Calculated properties

α-quartz SiO₂, Si-site Cu (Cu_Si), charge 0, spin 3/2, about C2 symmetry, nucleus: O with 1 Si at 1.63 Å and 1 Cu at 1.79 Å, 1.79 Å from the atom with the most spin, mean of 2 alike | hybrid DFT (HSE06) | ¹⁷O HFC principal value Aii (lowest in magnitude): 2.89 MHz | principal component of A(¹⁷O) with the second-largest magnitude: -5.24 MHz | largest-magnitude principal value of the ¹⁷O hyperfine tensor: -50.7 MHz | A_iso^core(¹⁷O): 19.9 MHz
4H-SiC, O interstitial defect (Oᵢ), 4H polytype, charge -1, spin 1/2, about Cs symmetry, nucleus: O with 1 C at 1.41 Å and 2 Si at 1.63 to 2.01 Å, part of the defect, 1.63 Å from the atom with the most spin | hybrid DFT (HSE06) (remark: this charge is never the stable one; probably depends on the cell's size) | ¹⁷O HFC principal value Aii (lowest in magnitude): -41.1 MHz | principal component of A(¹⁷O) with the second-largest magnitude: -41.2 MHz | largest-magnitude principal value of the ¹⁷O hyperfine tensor: -42.2 MHz | A_iso^core(¹⁷O): -0.94 MHz
rutile (TiO₂), Ti-site Fe (Fe_Ti), charge +2, spin 2, about Cs symmetry, nucleus: O with 1 Fe at 1.90 Å and 2 Ti at 2.21 to 2.23 Å, 1.9 Å from the atom with the most spin | hybrid DFT (HSE06) | ¹⁷O HFC principal value Aii (lowest in magnitude): 15.3 MHz | principal component of A(¹⁷O) with the second-largest magnitude: 17.5 MHz | largest-magnitude principal value of the ¹⁷O hyperfine tensor: -77.9 MHz | A_iso^core(¹⁷O): 26.6 MHz
monoclinic InGaZnO₄ (space group P2/m), O-site vacancy next to O-site N (V_O–N_O), Ga and Zn ordered in rows, charge 0, spin 1/2, on the O site with 2 Ga and 2 Zn at a mean 1.99 Å and the O site with 2 Ga and 2 Zn at a mean 2.03 Å, about C1 symmetry, nucleus: O with 1 Ga at 1.93 Å and 3 In at 2.22 to 2.23 Å, 1.93 Å from the atom with the most spin | hybrid DFT (HSE06) (remark: this charge is never the stable one) | ¹⁷O HFC principal value Aii (lowest in magnitude): -65.7 MHz | principal component of A(¹⁷O) with the second-largest magnitude: -66.0 MHz | largest-magnitude principal value of the ¹⁷O hyperfine tensor: -93.0 MHz | A_iso^core(¹⁷O): 6.34 MHz
α-Al2O3 (space group R-3c), C on O's site, charge -1, spin 1/2, about C2 symmetry, nucleus: O with 4 Al at 1.80 to 2.09 Å, 2.64 Å from the atom with the most spin, mean of 2 alike | hybrid DFT (HSE06) | ¹⁷O HFC principal value Aii (lowest in magnitude): -0.27 MHz | principal component of A(¹⁷O) with the second-largest magnitude: -0.37 MHz | largest-magnitude principal value of the ¹⁷O hyperfine tensor: -4.07 MHz | A_iso^core(¹⁷O): 0.56 MHz
monoclinic ZrO₂, C interstitial defect (Cᵢ), charge -1, spin 1/2, about C1 symmetry, nucleus: O with 3 Zr at 2.06 to 2.10 Å, 3.58 Å from the atom with the most spin | hybrid DFT (HSE06) (remark: this charge is never the stable one) | ¹⁷O HFC principal value Aii (lowest in magnitude): -1.62 MHz | principal component of A(¹⁷O) with the second-largest magnitude: -1.75 MHz | largest-magnitude principal value of the ¹⁷O hyperfine tensor: -10.4 MHz | A_iso^core(¹⁷O): 2.17 MHz
HfZrO4 (space group Pc), interstitial H, polar orthorhombic phase, Hf and Zr in alternate (001) planes, charge 0, spin 1/2, about C1 symmetry, nucleus: O with 1 H at 1.01 Å, 2 Hf at 2.14 to 2.31 Å and 1 Zr at 2.27 Å, 3.39 Å from the atom with the most spin | hybrid DFT (HSE06) (remark: this charge is never the stable one) | ¹⁷O HFC principal value Aii (lowest in magnitude): -72.8 MHz | principal component of A(¹⁷O) with the second-largest magnitude: -73.2 MHz | largest-magnitude principal value of the ¹⁷O hyperfine tensor: -106 MHz | A_iso^core(¹⁷O): 7.68 MHz
monoclinic HfO₂ (space group P2₁/c), Co interstitial defect (Coᵢ), charge +2, spin 1/2, about Ci symmetry, nucleus: O with 4 Hf at 2.17 to 2.23 Å, 3.1 Å from the atom with the most spin, mean of 2 alike | hybrid DFT (HSE06) | ¹⁷O HFC principal value Aii (lowest in magnitude): 0.15 MHz | principal component of A(¹⁷O) with the second-largest magnitude: 0.24 MHz | largest-magnitude principal value of the ¹⁷O hyperfine tensor: -1.48 MHz | A_iso^core(¹⁷O): 0.16 MHz
bixbyite In₂O₃, In-site Na (Na_In), charge -1, spin 1/2, on the In site with 6 O at a mean 2.18 Å, about C1 symmetry, nucleus: O with 3 In at 2.16 to 2.40 Å and 1 Na at 2.48 Å, with the most spin | hybrid DFT (HSE06) (remark: this charge is never the stable one) | ¹⁷O HFC principal value Aii (lowest in magnitude): 81.8 MHz | principal component of A(¹⁷O) with the second-largest magnitude: 82.9 MHz | largest-magnitude principal value of the ¹⁷O hyperfine tensor: -285 MHz | A_iso^core(¹⁷O): 106 MHz
quartz-type GeO₂, O-site N (N_O), charge +1, spin 1, about C1 symmetry, nucleus: O with 2 Ge at 1.74 to 1.75 Å, 3.16 Å from the atom with the most spin | hybrid DFT (HSE06) (remark: a lower, rearranged state exists) | ¹⁷O HFC principal value Aii (lowest in magnitude): -1.42 MHz | principal component of A(¹⁷O) with the second-largest magnitude: -1.49 MHz | largest-magnitude principal value of the ¹⁷O hyperfine tensor: -4.66 MHz | A_iso^core(¹⁷O): 0.63 MHz
wurtzite ZnO (space group P6₃mc), O-site As (As_O), charge +1, spin 1, about C1 symmetry, nucleus: O with 4 Zn at 1.94 to 1.99 Å, 3.3 Å from the atom with the most spin | hybrid DFT (HSE06) | ¹⁷O HFC principal value Aii (lowest in magnitude): -7.24 MHz | principal component of A(¹⁷O) with the second-largest magnitude: -7.33 MHz | largest-magnitude principal value of the ¹⁷O hyperfine tensor: -22.6 MHz | A_iso^core(¹⁷O): 4.22 MHz
C-type Y₂O₃, O-site F (F_O), charge 0, spin 1/2, about C1 symmetry, nucleus: O with 4 Y at 2.21 to 2.29 Å, 4.32 Å from the atom with the most spin | hybrid DFT (HSE06) (remark: this charge is never the stable one) | ¹⁷O HFC principal value Aii (lowest in magnitude): -10.4 MHz | principal component of A(¹⁷O) with the second-largest magnitude: -10.8 MHz | largest-magnitude principal value of the ¹⁷O hyperfine tensor: -21.0 MHz | A_iso^core(¹⁷O): 2.22 MHz
β-Ga₂O₃, O-site C (C_O), charge +1, spin 1/2, on the O site with 3 Ga at a mean 1.87 Å, about Cs symmetry, nucleus: O with 3 Ga at 1.84 to 1.96 Å, 3.2 Å from the atom with the most spin, mean of 2 alike | hybrid DFT (HSE06) (remark: this charge is never the stable one) | ¹⁷O HFC principal value Aii (lowest in magnitude): -0.21 MHz | principal component of A(¹⁷O) with the second-largest magnitude: -0.44 MHz | largest-magnitude principal value of the ¹⁷O hyperfine tensor: -14.4 MHz | A_iso^core(¹⁷O): 3.69 MHz
tetragonal SrTiO₃, titanium–oxygen divacancy (V_Ti–V_O), charge -1, spin 1/2, on the O site with 4 Sr and 2 Ti at a mean 2.49 Å, about C1 symmetry, nucleus: O with 2 Ti at 1.88 to 2.08 Å and 2 Sr at 2.74 to 2.75 Å, 2.32 Å from the atom with the most spin | hybrid DFT (HSE06) (remark: this charge is never the stable one; some of the distortion may be the host's own) | ¹⁷O HFC principal value Aii (lowest in magnitude): -5.65 MHz | principal component of A(¹⁷O) with the second-largest magnitude: -6.82 MHz | largest-magnitude principal value of the ¹⁷O hyperfine tensor: -125 MHz | A_iso^core(¹⁷O): 34.5 MHz
tetragonal HfSiO₄ (space group I4₁/amd), H interstitial defect next to a Hf-site vacancy (Hᵢ–V_Hf), charge 0, spin 1/2, about C1 symmetry, nucleus: O with 1 Si at 1.61 Å and 2 Hf at 2.13 to 2.27 Å, 2.73 Å from the atom with the most spin | hybrid DFT (HSE06) (remark: this charge is never the stable one) | ¹⁷O HFC principal value Aii (lowest in magnitude): 3.13 MHz | principal component of A(¹⁷O) with the second-largest magnitude: 3.32 MHz | largest-magnitude principal value of the ¹⁷O hyperfine tensor: -11.7 MHz | A_iso^core(¹⁷O): 3.89 MHz
cassiterite (SnO₂), O-site N (N_O), charge +2, spin 1/2, about C1 symmetry, nucleus: O with 1 N at 1.40 Å and 3 Sn at 2.20 to 2.44 Å, 1.4 Å from the atom with the most spin | hybrid DFT (HSE06) (remark: this charge is never the stable one) | ¹⁷O HFC principal value Aii (lowest in magnitude): 8.26 MHz | principal component of A(¹⁷O) with the second-largest magnitude: 11.7 MHz | largest-magnitude principal value of the ¹⁷O hyperfine tensor: -50.2 MHz | A_iso^core(¹⁷O): 13.4 MHz